DFT results

DFT (r2SCAN) gives MgZrInGa (Pmmm, orthorhombic) a CIE L* of 79, an a* of -1, a CIELAB b* of -2 and a CIELAB chroma C* of 2.